When neutral interstitial O (Oᵢ) in Ir (27-site supercell, all Δμ = 0 relative to the elemental phases) is calculated with DFT-LDA (remark: doubtful: it includes the strain energy of another functional's geometry), the E_f is 2.49 eV.

We ran PBE+D3(BJ) on a neutral vacancy on the S sublattice (VS) in 2H-MoS₂ [P6₃/mmc] (Mo-rich chemical potentials, 24 atoms per supercell, biaxial ε∥ = +0.75% in (0001)) and found that its E_f is 1.89 eV.

When a neutral vacancy on the Al sublattice (VAl) in A15 Mo₃Al (in the aluminum-rich limit, using a cell of 32 atoms) is calculated with PET-OMat-S (machine-learned potential), the E_f is 3.58 eV.

When a neutral N interstitial (Nᵢ) in GaAl₅N₃As₃ [P3m1] (48-site supercell, all Δμ = 0 relative to the elemental phases) is calculated with r2SCAN meta-GGA, the E_f is 2.69 eV.

When a neutral Ti vacancy (site 1 of 2) in HfTi3O8 [Cmmm] (24-atom cell, from the pure elements) is calculated with WC (remark: doubtful: it includes the strain energy of another functional's geometry), the E_f is 15.23 eV.

When a neutral vacancy on the Te sublattice (VTe) in trigonal IrTe₂ (in the iridium-rich limit, using a cell of 27 atoms) is calculated with PET-MAD-S 1.6 (machine-learned potential) (remark: doubtful: it includes the strain energy of another functional's geometry), the E_f is 1.94 eV.

We ran DFT-LDA on a neutral H interstitial in Na5Cl4Br [R-3m] (30-atom cell, from the pure elements) (remark: doubtful: it includes the strain energy of another functional's geometry) and found that its E_f is 2.62 eV.

When a neutral vacancy on the Te sublattice (VTe) (site 1 of 4) in WMo₃Te₈ [Imm2] (24-site supercell, all Δμ = 0 relative to the elemental phases) is calculated with PET-OMat-S (machine-learned potential) (remark: doubtful: it includes the strain energy of another functional's geometry), the E_f is 2.69 eV.

When a neutral vacancy on the Sn sublattice (VSn) (site 1 of 2) in PbSn₄Te₅ [I4/mmm] (30-site supercell, all Δμ = 0 relative to the elemental phases) is calculated with PET-OMat-S (machine-learned potential), the E_f is 0.89 eV.

When a neutral S vacancy (site 2 of 4) in Sn4S5Se3 [Cm] (24-atom cell, from the pure elements) is calculated with DFT (PBEsol), the E_f is 1.54 eV.

We ran PET-OMat-S (machine-learned potential) on a neutral Ta-on-W antisite defect (TaW) in TaWSi₄ [Cmmm] (36-site supercell, all Δμ = 0 relative to the elemental phases) and found that its E_f is -0.30 eV.

When a neutral S interstitial (Sᵢ) in GaS [R3̄m] (S-rich chemical potentials, 52 atoms per supercell, biaxial ε∥ = +2.4% in (0001)) is calculated with PBEsol+D3 (remark: doubtful: it includes the strain energy of another functional's geometry), the E_f is 1.12 eV.